Within DFT (LDA), ordered Cd0.6Hg0.4S0.2Se0.8 [#160] (remark: doubtful: it includes the strain energy of another functional's geometry) is found to have a ΔHf of -0.4 eV atom⁻¹.
Within r2SCAN+D3(BJ), SnSeTe [#71] (at p = 4.5 GPa) is found to have a DOS near EF (about ±0.2 eV) of 0.147 states/eV per atom.
FeIn12 [Im-3] was studied in DFT-r2SCAN, where its ΔHf equals 0.1 eV atom⁻¹.
Within PBEsol+D3, ordered Mg0.25Hg0.5Zn0.25O [#25] (lattice parameters set to MgCd2ZnO4 values) is found to have a DOS near EF (about ±0.2 eV) of 0.148 states/eV per atom.
Within rev-vdW-DF2, InGeTe3 [P-31m] is found to have a ΔHf of -0.2 eV atom⁻¹.
Within DFT-HSE06, Mg2Zn3S5 [Imm2] is found to have a ΔHf of -1.2 eV atom⁻¹.
Within DFT-r2SCAN, tetragonal SrSnO3 (biaxial ε∥ = +3%, (001) plane) is found to have a conduction-band effective mass of 0.28 m_0.
Within DFT-HSE06, MnPtS2 [R-3m] is found to have a net magnetic moment μ of 0.6 μB per atom.
Within DFT-r2SCAN, AgBSe2 [#122] (remark: doubtful: the cell is unstable against strain in DFT) is found to have an elastic stiffness c11 of 123.7 GPa, an elastic stiffness c12 of 67.38 GPa, an elastic stiffness c13 of 67.62 GPa, an elastic stiffness c33 of 86.23 GPa and an elastic stiffness c44 of -4.99 GPa.
NaLi2CrF6 [R-3] (on the lattice of NaLi2MoF6) was studied in DFT-r2SCAN, where its ⟨dNN⟩ equals 1.969 angstrom and its avg. NN distance at the Cr site (6 neighbors) equals 1.929 angstrom.
MgCdS2 [P3m1] was studied in AM05, where its V/N equals 24 Å^3/atom.
Within DFT-PBEsol, Ag2PbMo2O8 (silver lead molybdenum oxide) [#166] is found to have a theoretical lowest direct band-gap energy E_dir of 2.451 eV.
Within DFT-PBEsol, intermetallic MoPtTi [#65] is found to have a bulk modulus of 230 GPa.
A 2D sheet of Sn3S4Se2 was studied in DFT-r2SCAN, where its conduction band minimum below the vacuum level equals 5.2 eV.
ordered HfRhSb0.75As0.25 [#215] was studied in LAK, where its theoretical VBM–CBM gap equals 1.3 eV.
TaNi7 [P-6m2] was studied in MACE-MPA-0 (machine-learned potential), where its G_VRH equals 74.24 GPa, its Young's modulus (Voigt–Reuss–Hill average) equals 198.7 GPa, its elastic stiffness c11 equals 313.6 GPa, its elastic stiffness c12 equals 176.6 GPa, its elastic stiffness c13 equals 126.4 GPa and its elastic stiffness c33 equals 352.6 GPa.